Simulation summary

With DFT-PBEsol, we obtain for the CrFe5Ni6 (100) surface (C2/m) (18.2-Å-thick slab) (remark: doubtful) a work function of 5.1 eV.
With DFT-HSE06, we obtain for the Au2Ag7Ga2 (110) surface (C2/m) (9.3-Å-thick slab) a work function of 4.4 eV.
Calculations on the Mg4RhNi (110) surface (P4/mmm) (6.6-Å-thick slab) with DFT-HSE06 yield a work function of 3.8 eV.
With r2SCAN+D3(BJ), we obtain for the (100) surface of CaRhSiN (P4/nmm) (7.7 Å film) a work function of 3.6 eV.
With DFT-PBEsol, we obtain for the Hf2PdSi2 (100) surface (Immm) (7.6-Å-thick slab) a work function of 4.1 eV.
Calculations on the Ag8Cu (100) surface (P-1) (9.4-Å-thick slab) with DFT-r2SCAN yield a work function of 4.1 eV.
With DFT-r2SCAN, we obtain for the Sc2Ti2Sn2O (100) surface (I4/mmm) (6.2-Å-thick slab) a work function of 3.7 eV.
With DFT (LDA), we obtain for the SrCaInN (001) surface (Cmcm) (7.4-Å-thick slab) a work function of 2.6 eV.
Calculations on the ScHf2NiCu2Al3 (010) surface (Amm2) (16.7-Å-thick slab) with DFT-HSE06 yield a work function of 3.5 eV.
With HSE03, we obtain for the (001) surface of YPdAl (Pnma) (11.5 Å film) a work function of 3.2 eV.
Calculations on the MoIr2 (100) surface (Pnma) (9.5-Å-thick slab) with HSEsol yield a work function of 5.0 eV.
With DFT-r2SCAN, we obtain for the (11-20) surface of Cr2AlC (R3m) (5.6 Å film) (remark: doubtful) a work function of 4.1 eV.